Computed values

Q: What does transition-state theory with Eckart tunneling on PBE0-D3(BJ)//ωB97X-D3(BJ) give for the gas-phase reaction MoCl5 + cyclo[OSiH2OSiH2] → Mo(OSiH2OSiH2Cl)Cl4 (second reactant: a molecular model of a siloxane ring of two Si; surface modeled: silica) (remark: not checked against measurements; overstated, as the saddle lies below the reactants)?
A: The log10 of the rate constant in cm³ molecule⁻¹ s⁻¹ (100 °C, high-pressure limit) is -9.9, the log10 of the rate constant in cm³ molecule⁻¹ s⁻¹ (200 °C, high-pressure limit) is -10.8, the log10 of the rate constant in cm³ molecule⁻¹ s⁻¹ (300 °C, high-pressure limit) is -11.5 and the log10 of the rate constant in cm³ molecule⁻¹ s⁻¹ (400 °C, high-pressure limit) is -11.9.

Q: What does transition-state theory with Eckart tunneling on PW6B95-D3(BJ)//ωB97X-D3(BJ) give for the gas-phase reaction MoO2Br2 + Si(NH2)(OSiH3)3 → MoO2(NHSi(OSiH3)3)Br + HBr (second reactant: a molecular model of an amino group on oxide; surface modeled: silicon oxynitride) (remark: not checked against measurements; another of the model's groups binds in the highest saddle, which may lie too low)?
A: The log10 of the rate constant in cm³ molecule⁻¹ s⁻¹ (100 °C, high-pressure limit) is -22.7, the log10 of the rate constant in cm³ molecule⁻¹ s⁻¹ (200 °C, high-pressure limit) is -21.6, the log10 of the rate constant in cm³ molecule⁻¹ s⁻¹ (300 °C, high-pressure limit) is -20.9 and the log10 of the rate constant in cm³ molecule⁻¹ s⁻¹ (400 °C, high-pressure limit) is -20.3.

Task: estimate the transition-state theory with Eckart tunneling on ωB97M-V//ωB97X-D3(BJ) result for the gas-phase protolysis Ir(EtCp)(chd) + HI → Ir(chd)I + EtCpH (EtCpH: 1-ethylcyclopentadiene, chd: 1,3-cyclohexadiene) (remark: this method missed its lab check on rates).
Answer: log10 of the rate constant in cm³ molecule⁻¹ s⁻¹ (100 °C, high-pressure limit) -25.8, log10 of the rate constant in cm³ molecule⁻¹ s⁻¹ (200 °C, high-pressure limit) -23.3, log10 of the rate constant in cm³ molecule⁻¹ s⁻¹ (300 °C, high-pressure limit) -21.7 and log10 of the rate constant in cm³ molecule⁻¹ s⁻¹ (400 °C, high-pressure limit) -20.5

Q: What does transition-state theory with Eckart tunneling on PBE0-D3(BJ)//ωB97X-D3(BJ) give for the insertion reaction SiBr₄ + SiCl₂ → SiBr₃SiBrCl₂ in the gas phase (remark: the same calculation in ωB97M-V missed its lab check on rates; may be far slower at low pressure)?
A: The log10 of the rate constant in cm³ molecule⁻¹ s⁻¹ (100 °C, high-pressure limit) is -17.8, the log10 of the rate constant in cm³ molecule⁻¹ s⁻¹ (200 °C, high-pressure limit) is -17.2, the log10 of the rate constant in cm³ molecule⁻¹ s⁻¹ (300 °C, high-pressure limit) is -16.8 and the log10 of the rate constant in cm³ molecule⁻¹ s⁻¹ (400 °C, high-pressure limit) is -16.5.

Task: estimate the transition-state theory with Eckart tunneling on CCSD(T)//ωB97X-D3(BJ) result for the SiCl₃ + CH₄ abstraction channel of the gas-phase SiHCl₃ + CH₃ reaction (remark: this method's rates of abstraction were about tenfold off measurements).
Answer: log10 of the rate constant in cm³ molecule⁻¹ s⁻¹ (100 °C, high-pressure limit) -16.4, log10 of the rate constant in cm³ molecule⁻¹ s⁻¹ (200 °C, high-pressure limit) -15.6, log10 of the rate constant in cm³ molecule⁻¹ s⁻¹ (300 °C, high-pressure limit) -15.0 and log10 of the rate constant in cm³ molecule⁻¹ s⁻¹ (400 °C, high-pressure limit) -14.6

Task: estimate the transition-state theory with Eckart tunneling on r2SCAN-D4//ωB97X-D3(BJ) result for the gas-phase abstraction SiH(N(CH3)2)3 + H → Si(N(CH3)2)3 + H2 (remark: part of the path wasn't followed, so the barrier may be higher).
Answer: log10 of the rate constant in cm³ molecule⁻¹ s⁻¹ (100 °C, high-pressure limit) -8.7, log10 of the rate constant in cm³ molecule⁻¹ s⁻¹ (200 °C, high-pressure limit) -8.7, log10 of the rate constant in cm³ molecule⁻¹ s⁻¹ (300 °C, high-pressure limit) -8.8 and log10 of the rate constant in cm³ molecule⁻¹ s⁻¹ (400 °C, high-pressure limit) -8.9

Q: What does transition-state theory with Eckart tunneling on ωB97M-V//ωB97X-D3(BJ) give for the gas-phase reaction Mo(CO)5 + B(OH)(OSiH3)2 → MoH(OB(OSiH3)2)(CO)5 (second reactant: a molecular model of boron's hydroxyl; surface modeled: silica) (remark: not checked against measurements)?
A: The log10 of the rate constant in cm³ molecule⁻¹ s⁻¹ (100 °C, high-pressure limit) is -25.7, the log10 of the rate constant in cm³ molecule⁻¹ s⁻¹ (200 °C, high-pressure limit) is -23.6, the log10 of the rate constant in cm³ molecule⁻¹ s⁻¹ (300 °C, high-pressure limit) is -22.1 and the log10 of the rate constant in cm³ molecule⁻¹ s⁻¹ (400 °C, high-pressure limit) is -21.1.

Q: What does transition-state theory with Eckart tunneling on PW6B95-D3(BJ)//ωB97X-D3(BJ) give for the gas-phase reaction MoH2Cp2 + Si(NH2)4 → MoH2(NHSi(NH2)3)Cp + CpH (second reactant: a molecular model of an amino group; surface modeled: silicon nitride) (remark: not checked against measurements; another of the model's groups binds in the highest saddle, which may lie too low)?
A: The log10 of the rate constant in cm³ molecule⁻¹ s⁻¹ (100 °C, high-pressure limit) is -38.8, the log10 of the rate constant in cm³ molecule⁻¹ s⁻¹ (200 °C, high-pressure limit) is -33.9, the log10 of the rate constant in cm³ molecule⁻¹ s⁻¹ (300 °C, high-pressure limit) is -30.7 and the log10 of the rate constant in cm³ molecule⁻¹ s⁻¹ (400 °C, high-pressure limit) is -28.4.

Q: What does transition-state theory with Eckart tunneling on PBE0-D3(BJ)//ωB97X-D3(BJ) give for the vapor-phase conversion of MoF₆ and Al(C₂H₅)₃ into Mo(C₂H₅)F₅ and Al(C₂H₅)₂F by exchange of ligands (remark: not checked against measurements)?
A: The log10 of the rate constant in cm³ molecule⁻¹ s⁻¹ (100 °C, high-pressure limit) is -14.8, the log10 of the rate constant in cm³ molecule⁻¹ s⁻¹ (200 °C, high-pressure limit) is -14.9, the log10 of the rate constant in cm³ molecule⁻¹ s⁻¹ (300 °C, high-pressure limit) is -14.9 and the log10 of the rate constant in cm³ molecule⁻¹ s⁻¹ (400 °C, high-pressure limit) is -14.9.

Q: What does transition-state theory with Eckart tunneling on PW6B95-D3(BJ)//ωB97X-D3(BJ) give for the gas-phase ligand exchange Nb((CH3)3CN)(N(CH3)2)3 + AlH3 → NbH((CH3)3CN)(N(CH3)2)2 + AlH2(N(CH3)2) (remark: not checked against measurements; in ωB97M-V at 300 °C it's limited by collisions, so only an upper bound; overstated, as the saddle lies below the reactants; the pair may be trapped as a complex)?
A: The log10 of the rate constant in cm³ molecule⁻¹ s⁻¹ (100 °C, high-pressure limit) is -9.4, the log10 of the rate constant in cm³ molecule⁻¹ s⁻¹ (200 °C, high-pressure limit) is -9.3, the log10 of the rate constant in cm³ molecule⁻¹ s⁻¹ (300 °C, high-pressure limit) is -9.3 and the log10 of the rate constant in cm³ molecule⁻¹ s⁻¹ (400 °C, high-pressure limit) is -9.2.

Q: What does transition-state theory with Eckart tunneling on PW6B95-D3(BJ)//ωB97X-D3(BJ) give for the gas-phase reaction HfI4 + SiH(OSiH3)3 → HfHI3 + SiI(OSiH3)3 (second reactant: a molecular model of a hydride; surface modeled: silica) (remark: not checked against measurements; another of the model's groups binds in the highest saddle, which may lie too low)?
A: The log10 of the rate constant in cm³ molecule⁻¹ s⁻¹ (100 °C, high-pressure limit) is -24.0, the log10 of the rate constant in cm³ molecule⁻¹ s⁻¹ (200 °C, high-pressure limit) is -21.4, the log10 of the rate constant in cm³ molecule⁻¹ s⁻¹ (300 °C, high-pressure limit) is -20.4 and the log10 of the rate constant in cm³ molecule⁻¹ s⁻¹ (400 °C, high-pressure limit) is -19.7.

Task: estimate the transition-state theory with Eckart tunneling on CCSD(T)//ωB97X-D3(BJ) result for the vapor-phase conversion of TaCl₅ and SiH₂I₂ into TaCl₄I and SiH₂ClI by exchange of ligands (remark: not checked against measurements; its basis overbinds saddles with such heavy atoms, so the barrier is probably too low).
Answer: log10 of the rate constant in cm³ molecule⁻¹ s⁻¹ (100 °C, high-pressure limit) -24.4, log10 of the rate constant in cm³ molecule⁻¹ s⁻¹ (200 °C, high-pressure limit) -22.5, log10 of the rate constant in cm³ molecule⁻¹ s⁻¹ (300 °C, high-pressure limit) -21.2 and log10 of the rate constant in cm³ molecule⁻¹ s⁻¹ (400 °C, high-pressure limit) -20.3